Computed values

- Sr4Bi3 (I-43d), r2SCAN structure: PBEsol + Boltzmann transport with a constant mean free path (remark: the same calculation in r2SCAN missed its lab check; without dispersion, so weakly bound layers or chains may lie too far apart) ordinary weak-field Hall coefficient at 295 K (negative if electron-like) 16.6 ×10⁻¹⁰ m³/C
- ZrMoGe (zirconium molybdenum germanide) (No. 62), r²SCAN geometry, b < a < c setting: LAK + Boltzmann transport with a constant mean free path (remark: the same calculation in r2SCAN missed its lab check; a component's sign depends on the scattering that is assumed) ordinary weak-field Hall coefficient at 295 K (negative if electron-like) (field along a) 2.35 ×10⁻¹⁰ m³/C, ordinary weak-field Hall coefficient at 295 K (negative if electron-like) (field along b) -2.10 ×10⁻¹⁰ m³/C, ordinary weak-field Hall coefficient at 295 K (negative if electron-like) (field along c) 0.774 ×10⁻¹⁰ m³/C, ordinary weak-field Hall coefficient at 295 K (negative if electron-like) (averaged over directions) 0.344 ×10⁻¹⁰ m³/C
- yttrium hexaboride (No. 221), r²SCAN geometry: PBEsol + Boltzmann transport with a constant relaxation time (remark: the same calculation in r2SCAN missed its lab check on Hall coefficients for a constant mean free path) ordinary weak-field Hall coefficient at 295 K (negative if electron-like) -3.73 ×10⁻¹⁰ m³/C
- MoSn2 intermetallic (No. 180), r²SCAN geometry: HSE06 + Boltzmann transport with a constant mean free path (remark: the same calculation in r2SCAN missed its lab check; so anisotropic that a polycrystal's value can lie far from the mean) ordinary weak-field Hall coefficient at 295 K (negative if electron-like) (field along a) 14.0 ×10⁻¹⁰ m³/C, ordinary weak-field Hall coefficient at 295 K (negative if electron-like) (field along c) -12.2 ×10⁻¹⁰ m³/C, ordinary weak-field Hall coefficient at 295 K (negative if electron-like) (averaged over directions) 5.26 ×10⁻¹⁰ m³/C
- YCoAl2 (Cmcm), r2SCAN structure, axes a < c < b: HSE06 + Boltzmann transport with a constant mean free path (remark: the same calculation in r2SCAN missed its lab check) ordinary weak-field Hall coefficient at 295 K (negative if electron-like) (field along a) -2.95 ×10⁻¹⁰ m³/C, ordinary weak-field Hall coefficient at 295 K (negative if electron-like) (field along b) 1.57 ×10⁻¹⁰ m³/C, ordinary weak-field Hall coefficient at 295 K (negative if electron-like) (field along c) -1.15 ×10⁻¹⁰ m³/C, ordinary weak-field Hall coefficient at 295 K (negative if electron-like) (averaged over directions) -0.843 ×10⁻¹⁰ m³/C
- ZrPtGe (zirconium platinum germanide) (No. 62), r²SCAN geometry, b < a < c setting: LAK + Boltzmann transport with a constant mean free path (remark: the same calculation in r2SCAN missed its lab check; its Fermi surface is small, so slight doping could change this greatly) ordinary weak-field Hall coefficient at 295 K (negative if electron-like) (field along a) -229 ×10⁻¹⁰ m³/C, ordinary weak-field Hall coefficient at 295 K (negative if electron-like) (field along b) 49.3 ×10⁻¹⁰ m³/C, ordinary weak-field Hall coefficient at 295 K (negative if electron-like) (field along c) 116 ×10⁻¹⁰ m³/C, ordinary weak-field Hall coefficient at 295 K (negative if electron-like) (averaged over directions) -21.2 ×10⁻¹⁰ m³/C
- NaPt3O4 (sodium platinum oxide) (No. 223), r²SCAN geometry: r²SCAN+SOC + Boltzmann transport with a constant mean free path (remark: the same calculation in r2SCAN missed its lab check) ordinary weak-field Hall coefficient at 295 K (negative if electron-like) -0.050 ×10⁻¹⁰ m³/C
- Nb5Pd4P4 (niobium palladium phosphide) (No. 87), r²SCAN geometry: HSE06 + Boltzmann transport with a constant mean free path (remark: the same calculation in r2SCAN missed its lab check) ordinary weak-field Hall coefficient at 295 K (negative if electron-like) (field along a) 0.766 ×10⁻¹⁰ m³/C, ordinary weak-field Hall coefficient at 295 K (negative if electron-like) (field along c) 9.29 ×10⁻¹⁰ m³/C, ordinary weak-field Hall coefficient at 295 K (negative if electron-like) (averaged over directions) 3.61 ×10⁻¹⁰ m³/C
- Ru4Al3B2 (ruthenium aluminum boride) (No. 123), r²SCAN geometry: PBEsol + Boltzmann transport with a constant mean free path (remark: the same calculation in r2SCAN missed its lab check; the mean Hall coefficient's sign depends on the scattering that is assumed; so anisotropic that a polycrystal's value can lie far from the mean) ordinary weak-field Hall coefficient at 295 K (negative if electron-like) (field along a) 3.39 ×10⁻¹⁰ m³/C, ordinary weak-field Hall coefficient at 295 K (negative if electron-like) (field along c) -6.44 ×10⁻¹⁰ m³/C, ordinary weak-field Hall coefficient at 295 K (negative if electron-like) (averaged over directions) 0.115 ×10⁻¹⁰ m³/C
- Y5Ru2 intermetallic (No. 15), structure optimized with r2SCAN, axes chosen so that a > c > b: HSE06 + Boltzmann transport with a constant mean free path (remark: the same calculation in r2SCAN missed its lab check) ordinary weak-field Hall coefficient at 295 K (negative if electron-like) (averaged over directions) -7.54 ×10⁻¹⁰ m³/C
- Pd3S (palladium sulfide) (No. 63), structure optimized with r2SCAN, axes chosen so that a > c > b: r²SCAN + Boltzmann transport with a constant relaxation time (remark: this method missed its lab check on Hall coefficients for a constant mean free path; the mean Hall coefficient's sign depends on the scattering that is assumed; so anisotropic that a polycrystal's value can lie far from the mean) ordinary weak-field Hall coefficient at 295 K (negative if electron-like) (field along a) -12.7 ×10⁻¹⁰ m³/C, ordinary weak-field Hall coefficient at 295 K (negative if electron-like) (field along b) -0.153 ×10⁻¹⁰ m³/C, ordinary weak-field Hall coefficient at 295 K (negative if electron-like) (field along c) -0.934 ×10⁻¹⁰ m³/C, ordinary weak-field Hall coefficient at 295 K (negative if electron-like) (averaged over directions) -4.59 ×10⁻¹⁰ m³/C
- BaAg2Sn2 intermetallic (No. 139), r²SCAN geometry: r²SCAN + Boltzmann transport with a constant mean free path (remark: this method missed its lab check; the bands' parts of the mean Hall coefficient nearly cancel, so unequal scattering could change even its sign) ordinary weak-field Hall coefficient at 295 K (negative if electron-like) (field along a) 0.914 ×10⁻¹⁰ m³/C, ordinary weak-field Hall coefficient at 295 K (negative if electron-like) (field along c) -0.519 ×10⁻¹⁰ m³/C, ordinary weak-field Hall coefficient at 295 K (negative if electron-like) (averaged over directions) 0.436 ×10⁻¹⁰ m³/C
- NbNiP2 (niobium nickel phosphide) (No. 62), r²SCAN geometry, b < a < c setting: r²SCAN+SOC + Boltzmann transport with a constant relaxation time (remark: the same calculation in r2SCAN missed its lab check on Hall coefficients for a constant mean free path) ordinary weak-field Hall coefficient at 295 K (negative if electron-like) (field along a) 13.3 ×10⁻¹⁰ m³/C, ordinary weak-field Hall coefficient at 295 K (negative if electron-like) (field along b) 2.62 ×10⁻¹⁰ m³/C, ordinary weak-field Hall coefficient at 295 K (negative if electron-like) (field along c) 1.03 ×10⁻¹⁰ m³/C, ordinary weak-field Hall coefficient at 295 K (negative if electron-like) (averaged over directions) 5.64 ×10⁻¹⁰ m³/C
- D88 pentatitanium trisilicide, r²SCAN geometry: r²SCAN + Boltzmann transport with a constant mean free path (remark: this method missed its lab check; the bands' parts of the mean Hall coefficient nearly cancel, so unequal scattering could change even its sign) ordinary weak-field Hall coefficient at 295 K (negative if electron-like) (field along a) 0.164 ×10⁻¹⁰ m³/C, ordinary weak-field Hall coefficient at 295 K (negative if electron-like) (field along c) 1.48 ×10⁻¹⁰ m³/C, ordinary weak-field Hall coefficient at 295 K (negative if electron-like) (averaged over directions) 0.603 ×10⁻¹⁰ m³/C
- Li7Sn2 (Cmmm), r2SCAN structure, axes c < a < b: PBEsol + Boltzmann transport with a constant mean free path (remark: the same calculation in r2SCAN missed its lab check; a component's sign depends on the scattering that is assumed; so anisotropic that a polycrystal's value can lie far from the mean) ordinary weak-field Hall coefficient at 295 K (negative if electron-like) (field along a) 3.61 ×10⁻¹⁰ m³/C, ordinary weak-field Hall coefficient at 295 K (negative if electron-like) (field along b) -2.92 ×10⁻¹⁰ m³/C, ordinary weak-field Hall coefficient at 295 K (negative if electron-like) (field along c) -8.26 ×10⁻¹⁰ m³/C, ordinary weak-field Hall coefficient at 295 K (negative if electron-like) (averaged over directions) -2.52 ×10⁻¹⁰ m³/C
- Ir2Al9 intermetallic (No. 14), r2SCAN-optimized geometry with lattice parameters a < b < c: HSE06 + Boltzmann transport with a constant relaxation time (remark: the same calculation in r2SCAN missed its lab check on Hall coefficients for a constant mean free path; a component's sign depends on the scattering that is assumed) ordinary weak-field Hall coefficient at 295 K (negative if electron-like) (averaged over directions) 1.73 ×10⁻¹⁰ m³/C
- C14 ReBe2, r²SCAN geometry: r²SCAN+SOC + Boltzmann transport with a constant mean free path (remark: the same calculation in r2SCAN missed its lab check) ordinary weak-field Hall coefficient at 295 K (negative if electron-like) (field along a) 0.864 ×10⁻¹⁰ m³/C, ordinary weak-field Hall coefficient at 295 K (negative if electron-like) (field along c) -2.34 ×10⁻¹⁰ m³/C, ordinary weak-field Hall coefficient at 295 K (negative if electron-like) (averaged over directions) -0.203 ×10⁻¹⁰ m³/C
- In3Te4 (R-3m), r2SCAN structure: HSE06 + Boltzmann transport with a constant mean free path (remark: the same calculation in r2SCAN missed its lab check; without dispersion, so weakly bound layers or chains may lie too far apart; so anisotropic that a polycrystal's value can lie far from the mean) ordinary weak-field Hall coefficient at 295 K (negative if electron-like) (field along a) -34.2 ×10⁻¹⁰ m³/C, ordinary weak-field Hall coefficient at 295 K (negative if electron-like) (field along c) -14.8 ×10⁻¹⁰ m³/C, ordinary weak-field Hall coefficient at 295 K (negative if electron-like) (averaged over directions) -27.7 ×10⁻¹⁰ m³/C
- NiPd2Te2 (Ibam), r2SCAN structure, axes c < a < b: LAK + Boltzmann transport with a constant relaxation time (remark: the same calculation in r2SCAN missed its lab check on Hall coefficients for a constant mean free path; the mean Hall coefficient's sign depends on the scattering that is assumed) ordinary weak-field Hall coefficient at 295 K (negative if electron-like) (field along a) 7.09 ×10⁻¹⁰ m³/C, ordinary weak-field Hall coefficient at 295 K (negative if electron-like) (field along b) -2.09 ×10⁻¹⁰ m³/C, ordinary weak-field Hall coefficient at 295 K (negative if electron-like) (field along c) 1.23 ×10⁻¹⁰ m³/C, ordinary weak-field Hall coefficient at 295 K (negative if electron-like) (averaged over directions) 2.08 ×10⁻¹⁰ m³/C
- C14 Cu2Cd, r²SCAN geometry: LAK + Boltzmann transport with a constant mean free path (remark: the same calculation in r2SCAN missed its lab check) ordinary weak-field Hall coefficient at 295 K (negative if electron-like) (field along a) -0.656 ×10⁻¹⁰ m³/C, ordinary weak-field Hall coefficient at 295 K (negative if electron-like) (field along c) -0.672 ×10⁻¹⁰ m³/C, ordinary weak-field Hall coefficient at 295 K (negative if electron-like) (averaged over directions) -0.661 ×10⁻¹⁰ m³/C
- CaPtCd intermetallic (No. 62), r²SCAN geometry, b < a < c setting: r²SCAN + Boltzmann transport with a constant relaxation time (remark: this method missed its lab check on Hall coefficients for a constant mean free path) ordinary weak-field Hall coefficient at 295 K (negative if electron-like) (field along a) 0.920 ×10⁻¹⁰ m³/C, ordinary weak-field Hall coefficient at 295 K (negative if electron-like) (field along b) -1.70 ×10⁻¹⁰ m³/C, ordinary weak-field Hall coefficient at 295 K (negative if electron-like) (field along c) -0.269 ×10⁻¹⁰ m³/C, ordinary weak-field Hall coefficient at 295 K (negative if electron-like) (averaged over directions) -0.350 ×10⁻¹⁰ m³/C
- Y2Ru3Ge5 (yttrium ruthenium germanide) (No. 72), r2SCAN-relaxed structure, c < a < b: HSE06 + Boltzmann transport with a constant mean free path (remark: the same calculation in r2SCAN missed its lab check; this method found a gap on its coarse mesh, which may be false; the mean Hall coefficient's sign depends on the scattering that is assumed; so anisotropic that a polycrystal's value can lie far from the mean) ordinary weak-field Hall coefficient at 295 K (negative if electron-like) (field along a) -48.5 ×10⁻¹⁰ m³/C, ordinary weak-field Hall coefficient at 295 K (negative if electron-like) (field along b) 2.86 ×10⁻¹⁰ m³/C, ordinary weak-field Hall coefficient at 295 K (negative if electron-like) (field along c) -5.79 ×10⁻¹⁰ m³/C, ordinary weak-field Hall coefficient at 295 K (negative if electron-like) (averaged over directions) -17.1 ×10⁻¹⁰ m³/C
- thallium monotelluride (No. 140), r²SCAN geometry: r²SCAN+SOC + Boltzmann transport with a constant mean free path (remark: the same calculation in r2SCAN missed its lab check; without dispersion, so weakly bound layers or chains may lie too far apart; a component's sign depends on the scattering that is assumed; so anisotropic that a polycrystal's value can lie far from the mean) ordinary weak-field Hall coefficient at 295 K (negative if electron-like) (field along a) 5.49 ×10⁻¹⁰ m³/C, ordinary weak-field Hall coefficient at 295 K (negative if electron-like) (field along c) 47.9 ×10⁻¹⁰ m³/C, ordinary weak-field Hall coefficient at 295 K (negative if electron-like) (averaged over directions) 19.6 ×10⁻¹⁰ m³/C
- YNi4B (P6/mmm), r2SCAN structure: r²SCAN + Boltzmann transport with a constant relaxation time (remark: this method missed its lab check on Hall coefficients for a constant mean free path; a component's sign depends on the scattering that is assumed; so anisotropic that a polycrystal's value can lie far from the mean) ordinary weak-field Hall coefficient at 295 K (negative if electron-like) (field along a) 2.31 ×10⁻¹⁰ m³/C, ordinary weak-field Hall coefficient at 295 K (negative if electron-like) (field along c) 2.69 ×10⁻¹⁰ m³/C, ordinary weak-field Hall coefficient at 295 K (negative if electron-like) (averaged over directions) 2.44 ×10⁻¹⁰ m³/C